Simulation summary

Crystal & Functional & Remark & Segregation energy from the same defect in bulk TaN (negative if bound) [eV] \\
\hline
diffusion of the N vacancy along the (10-12) twin boundary in WC-type TaN & DFT (PBEsol) & not checked against measurements & -1.79 \\